Simulation summary

Cu3MgScSe4 (copper magnesium scandium selenide) (space group P-43m) by DFT-r2SCAN (remark: signs depend on the cell's orientation) -> piezoelectric modulus d14 4.0 pC/N
GaAl3N4 (gallium aluminum nitride) (space group Cm) by DFT-r2SCAN (remark: signs depend on the cell's orientation) -> piezoelectric modulus d11 1.9 pC/N, piezoelectric modulus d12 -1.5 pC/N, piezoelectric modulus d13 0.1 pC/N, piezoelectric modulus d15 5.0 pC/N, piezoelectric modulus d24 -1.5 pC/N, piezoelectric modulus d26 -2.4 pC/N